Simulation summary

According to HSEsol, Sc2V2O7 (C2/m) (spins ferromagnetic) has a highest spin moment of any atom of 1.093 μB.
At the DFT-HSE06 level, PrCuO₃ (No. 167) (+2.25% shear strain between [11-20] and [0001]) (remark: doubtful) shows a highest spin moment of any atom of 1.873 μB.
At the DFT-r2SCAN level, FeBi₂PbO₆ (No. 146) shows a highest spin moment of any atom of 3.454 μB.
At the TASK level, CaCoF₅ (No. 12) (-3% biaxial strain in the (001) plane) shows a highest spin moment of any atom of 3.272 μB.
According to HSE06+D3, C₄H₁₂Br₄FeP (No. 216) (+2% biaxial strain in the (001) plane) has a highest spin moment of any atom of 3.951 μB, a strain-induced change in total energy of 0.310 meV atom⁻¹ and a mean biaxial stress (tension positive) of 0.252 GPa.
At the DFT (LDA) level, K2FeSe2O6 (R-3m) shows a highest spin moment of any atom of 3.530 μB.
According to DFT (LDA), C₄H₁₀Br₂CuN₁₀ (No. 2) (at 2 GPa) has a highest spin moment of any atom of 0.472 μB.
According to AM05, FeIr₂ (No. 164) (spins up-up-down) has a highest spin moment of any atom of 2.453 μB.